formula	space group	case	method	remark	result
tantalum	Im3̄m, cubic	Se substituting for Ta at the (112) coherent twin boundary, after in-plane rigid-body translation from the ideal configuration	DFT (r2SCAN)	-	Bader charge of Se (on the site nearest the fault plane) -1.14 e; distance from Se to its nearest atom (on the site nearest the fault plane) 2.786 Å; Bader charge of Se (far from the fault) -1.12 e; distance from Se to its nearest atom (far from the fault) 2.871 Å; relaxation volume (far from the fault) -1.5 Å³
pristine tungsten (110) substrate	-	Se atom (bonded to 4 W of the surface) of reacted H2Se (split into Se (on W) and 2 × H (on W)), surface coverage 0.88 nm⁻²	r²SCAN on r²SCAN+rVV10 geometries	other products may be lower	Bader charge of Se (ground state) -0.73 e; Bader charge of Se (with the core hole, counting its charge) -0.55 e; adsorbate's gain of Bader electrons with the core hole (which overstates the charge transfer) 0.82
zinc-blende ZnSe	-	Al substitutional on Zn complexed with a Zn-site vacancy, charge -1, atom: Se with 1 Al at 2.35 Å and 2 Zn at 2.44 Å, 2.4 Å from the defect	DFT (r2SCAN)	-	Bader charge of Se (ground state) -1.04 e; change in the Bader charge of Se (from the perfect crystal) -0.24 e
hydroxylated (1̄11) surface of monoclinic HfO₂ with 2.3 terminal and 2.3 bridging OH groups per nm²	-	Se atom (bonded to 2 H, and to Hf of the surface) of intact adsorbed H2Se, surface coverage 0.76 nm⁻²	r²SCAN on r²SCAN+rVV10 geometries	at best metastable, as a reacted form is lower	Bader charge of Se (ground state) 0.18 e; Bader charge of Se (with the core hole, counting its charge) 0.29 e; adsorbate's gain of Bader electrons with the core hole (which overstates the charge transfer) 0.20